Task: estimate the r²SCAN+rVV10 result for C15H19NO [P-1].
Answer: elastic constant (C24) 2.3 GPa, elastic constant (C25) 1.9 GPa, elastic constant (C26) 1.6 GPa, elastic constant (C34) -1.6 GPa, elastic constant (C35) 2.1 GPa and elastic constant (C36) -0.8 GPa

Q: What does r2SCAN give for Sc5ZrN6 [C2/m]?
A: The elastic constant (C46) is -5.3 GPa.

Task: estimate the r2SCAN result for Y4CoIn [F-43m, #216].
Answer: elastic constant (C11) 87.2 GPa, elastic constant (C12) 36.9 GPa and elastic constant (C44) 29.3 GPa

Task: estimate the r2SCAN result for Mn5Co6Si [Immm, #71].
Answer: elastic constant (C44) 164 GPa, elastic constant (C55) 87.7 GPa and elastic constant (C66) 166 GPa